First-principles data

With r2SCAN+rVV10, we obtain for CF2 adsorption on fluorinated rutile-phase GeO2(110) (5.6 F_t and 5.6 F_br per nm²) (coverage 0.93 per nm², reacted: CF3 (with F from the surface, on Ge)) (remark: not checked against measurements; depends on the slab's thickness; other products may be lower) a reactive adsorption energy from the gas (negative if exothermic) of -1.38 eV.
With RPBE-D3//r2SCAN+rVV10, we obtain for hexafluorobutadiene adsorbed on GaN(0001), with NH2 on three in four of the top Ga atoms and NH3 on the rest (coverage 0.95 per nm², reacted: split into C4H2NF5 (with NH2 from the surface, unbound) and F (on Ga), 1 C-F bond opened) (remark: not checked against measurements; the slab has an unscreened polarization field; other products may be lower) a reactive adsorption energy from the gas (negative if exothermic) of -2.15 eV.
Calculations on SiHMe3 adsorbed on fluorinated anatase TiO2(101), with 5.2 terminal F and 5.2 bridging F per nm² (coverage 0.86 per nm², reacted: split into SiC2H6 (on F) and CH4 (unbound), 1 Si-H and 1 Si-C bonds opened and 1 C-H bond formed) with r2SCAN+rVV10 (remark: not checked against measurements; electrons probably enter the slab's conduction band, so it's sensitive to the cell and method; other products may be lower) yield a reactive adsorption energy from the gas (negative if exothermic) of -1.63 eV.
With r2SCAN+rVV10, we obtain for B2H6 adsorbed on fluorinated rutile SnO2(110), with 4.7 terminal F and 4.7 bridging F per nm² (coverage 0.78 per nm², reacted: split into B2H5 (on F) and H (on F), 1 B-H bond opened) (remark: not checked against measurements; electrons probably enter the slab's conduction band, so it's sensitive to the cell and method; depends on the slab's thickness; other products may be lower) a reactive adsorption energy from the gas (negative if exothermic) of -1.20 eV.
With HSE06-D3//r2SCAN+rVV10, we obtain for CF2 on the bare surface of amorphous HfO2 (coverage 0.84 per nm², reacted: split into CF (on Hf and O) and F (on Hf), 1 C-F bond opened) (remark: not checked against measurements; one small patch, and a learned potential made the glass; other products may be lower) a reactive adsorption energy from the gas (negative if exothermic) of -4.02 eV.
Calculations on CH3COOH adsorbed on bare Re(0001) (coverage 0.95 per nm², reacted: split into C2H4O (on Re) and O (on Re), 1 C-O bond opened) with rev-vdW-DF2 (remark: the same calculation in r2SCAN+rVV10 missed its lab check; other products may be lower) yield a reactive adsorption energy from the gas (negative if exothermic) of -1.72 eV.
With rev-vdW-DF2, we obtain for NF3 adsorbed on W(110)-(2×1)-O with 0.5 ML O in threefold hollows (coverage 0.88 per nm², reacted: split into N (on W) and 3 × F (on W), 3 F-N bonds opened) (remark: not checked against measurements; other products may be lower) a reactive adsorption energy from the gas (negative if exothermic) of -9.88 eV.
Calculations on SF6 on bare, buckled-dimer Si0.5Ge0.5(100) with p(2×2) periodicity (coverage 0.82 per nm², reacted: split into SF3 (on Ge), F (on Ge) and 2 × F (on Si), 3 S-F bonds opened) with RPBE-D3//r2SCAN+rVV10 (remark: the same calculation in r2SCAN+rVV10 missed its lab check; one random arrangement of the alloy; other products may be lower) yield a reactive adsorption energy from the gas (negative if exothermic) of -7.20 eV.
With HSE06-D3//r2SCAN+rVV10, we obtain for dicobalt hexacarbonyl tert-butylacetylene adsorbed on bare β-Si3N4(0001) (coverage 0.67 per nm², reacted: split into Co2C12H9O6 (on N and Si) and H (on N), 1 C-H bond opened) (remark: not checked against measurements; the surface is metastable, as it has a lower form; other products may be lower) a reactive adsorption energy from the gas (negative if exothermic) of -7.78 eV.
With vdW-DF2, we obtain for ClF3 adsorbate on the clean (111) surface of platinum (coverage 0.94 per nm², reacted: split into FCl (on Pt) and 2 × F (on Pt), 2 Cl-F bonds opened) (remark: the same calculation in r2SCAN+rVV10 missed its lab check; other products may be lower) a reactive adsorption energy from the gas (negative if exothermic) of -3.33 eV.
With r2SCAN+rVV10, we obtain for SiH(NMe2)3 adsorbed on bare Ta(110) (coverage 0.81 per nm², reacted: split into SiC6H18N3 (on Ta) and H (on Ta), 1 Si-H bond opened) (remark: this method missed its lab check; other products may be lower) a reactive adsorption energy from the gas (negative if exothermic) of -3.79 eV.
Calculations on EtSH adsorbed on bare Ru(10-10) (coverage 1.09 per nm², reacted: split into C2H5S (on Ru) and H (on Ru), 1 S-H bond opened) with r2SCAN+rVV10 (remark: this method missed its lab check; other products may be lower) yield a reactive adsorption energy from the gas (negative if exothermic) of -3.18 eV.
Calculations on CF2 adsorbed on an α-cristobalite SiO2(101) slab carrying 4.9 NH2 per nm² (coverage 0.61 per nm², reacted: CH2NF2 (with NH2 from the surface, on Si)) with r2SCAN+rVV10 (remark: not checked against measurements; the surface is metastable, as it has a lower form; other products may be lower) yield a reactive adsorption energy from the gas (negative if exothermic) of -2.09 eV.
With rev-vdW-DF2, we obtain for SiH3(NMe2) adsorbed on bare Cu(110) (coverage 0.93 per nm², reacted: split into SiC2H8N (on Cu) and H (on Cu), 1 Si-H bond opened) (remark: the same calculation in r2SCAN+rVV10 missed its lab check; other products may be lower) a reactive adsorption energy from the gas (negative if exothermic) of -1.61 eV.
With vdW-DF2, we obtain for CF2 on the clean (001) surface of tetragonal β-Mo2N-type W2N (coverage 0.68 per nm², reacted: split into CF (on W) and F (on W), 1 C-F bond opened) (remark: the same calculation in r2SCAN+rVV10 missed its lab check; the surface is metastable, as it has a lower form; other products may be lower) a reactive adsorption energy from the gas (negative if exothermic) of -4.54 eV.
With vdW-DF2, we obtain for InMe3 adsorbed on bare Nb(110) (coverage 0.81 per nm², reacted: split into InCH3 (on Nb) and 2 × CH3 (on Nb), 2 In-C bonds opened) (remark: the same calculation in r2SCAN+rVV10 missed its lab check; other products may be lower) a reactive adsorption energy from the gas (negative if exothermic) of -2.92 eV.
Calculations on Zr(NEtMe)4 adsorbed on Ge(100)-(2×1), with one OH and one H on each dimer, and every OH on the same side of the row (coverage 0.39 per nm², reacted: ZrC12H33N4 (with H from the surface, on O)) with HSE06-D3//r2SCAN+rVV10 (remark: not checked against measurements; other products may be lower) yield a reactive adsorption energy from the gas (negative if exothermic) of -2.69 eV.
Calculations on HCOOH on the (111) face of fluorinated bixbyite Y2O3 with 3.1 bridging F/nm² (coverage 0.52 per nm², reacted: split into CHO2 (on Y) and H (on O), 1 O-H bond opened) with r2SCAN+rVV10 (remark: not checked against measurements; other products may be lower) yield a reactive adsorption energy from the gas (negative if exothermic) of -2.69 eV.
With r2SCAN+rVV10, we obtain for SiH2Cl2 adsorbate on the clean (100) surface of nickel (coverage 1.04 per nm², reacted: split into SiH (on Ni), H (on Ni) and 2 × Cl (on Ni), 1 Si-H and 2 Si-Cl bonds opened) (remark: this method missed its lab check; other products may be lower) a reactive adsorption energy from the gas (negative if exothermic) of -4.68 eV.
With r2SCAN+rVV10, we obtain for PH3 adsorbed on the clean TiC(100) surface (coverage 0.82 per nm², reacted: split into PH2 (on C and Ti) and H (on C), 1 P-H bond opened) (remark: this method missed its lab check; other products may be lower) a reactive adsorption energy from the gas (negative if exothermic) of -1.57 eV.
Calculations on CF2 on AlN(0001) with 75% of top Al sites capped by OH and 25% by H2O (coverage 1.00 per nm², reacted: CHF2 (with H from the surface, on O)) with HSE06-D3//r2SCAN+rVV10 (remark: not checked against measurements; the slab has an unscreened polarization field; the surface is metastable, as it has a lower form; other products may be lower) yield a reactive adsorption energy from the gas (negative if exothermic) of -3.12 eV.
Calculations on SiH2(NHtBu)2 adsorbed on bare wurtzite ZnO(10-10) (coverage 0.54 per nm², reacted: split into SiC8H21N2 (on O and Zn) and H (on Zn), 1 Si-H bond opened) with rev-vdW-DF2//r2SCAN+rVV10 (remark: not checked against measurements; other products may be lower) yield a reactive adsorption energy from the gas (negative if exothermic) of -2.78 eV.
With RPBE-D3//r2SCAN+rVV10, we obtain for NH2 at the H-terminated 4H-SiC(000-1) surface, one H atom per topmost C (coverage 1.02 per nm², reacted: NH3 (with H from the surface, unbound)) (remark: not checked against measurements; other products may be lower) a reactive adsorption energy from the gas (negative if exothermic) of -0.71 eV.
With ωB97M-V//r2SCAN+rVV10, we obtain for SF6 adsorbate on a bare hexagonal La2O3(0001) slab (coverage 0.83 per nm², reacted: split into SF4 (on La) and 2 × F (on La), 2 S-F bonds opened) (remark: not checked against measurements; other products may be lower) a reactive adsorption energy from the gas (negative if exothermic) of -1.53 eV.